First-principles data

Task: estimate the DFT (PBEsol) result for Sn_As in zinc blende AsIn (F4̄3m, No. 216) (net charge -1 e).
Answer: shortest Sn–In distance around Sn (×4) 2.71 angstrom